{"compound": "bare Ge(100), with buckled dimers (p(2×2))", "system": "surface Ge atom (bonded to 3 Ge, and to Cl of the adsorbate; 0.5 Å below the adsorbate-free surface's top heavy atom) beside reacted BCl3 (split into BCl2 (on Ge) and Cl (on Ge)), coverage 0.78 per nm²", "method": "r²SCAN ΔSCF on r²SCAN+rVV10 geometries", "remark": "its lab check passed, but had no case like this; a 3p hole stands in for the 3d one; other products may be lower", "Ge 3d5/2 binding energy (referenced to the vacuum level of the adsorbate-free surface, calibrated to one measured line) [eV]": 34.25, "Ge 3d5/2 binding energy shift relative to the substrate peak [eV]": 0.45, "Ge 3d5/2 core-level shift excluding final-state screening, relative to the same line of the substrate [eV]": 0.26, "relaxation contribution to the Ge 3d5/2 chemical shift with respect to the substrate peak [eV]": 0.19}
{"compound": "Si0.5Ge0.5(100)-(2×1), with one H on each dimer atom", "system": "surface Ge atom (bonded to 2 H and 2 Ge; 0.1 Å above the adsorbate-free surface's top heavy atom) beside reacted SF6 (split into F4S (with no bond to the surface) and 2 × F (on Si)), coverage 0.82 per nm²", "method": "HSE06 ΔSCF on r²SCAN+rVV10 geometries", "remark": "its lab check passed, but had no case like this; one random arrangement of the alloy; a 3p hole stands in for the 3d one; other products may be lower", "Ge 3d5/2 binding energy (referenced to the vacuum level of the adsorbate-free surface, calibrated to one measured line) [eV]": 34.06, "Ge 3d5/2 binding energy shift relative to the substrate peak [eV]": 0.37}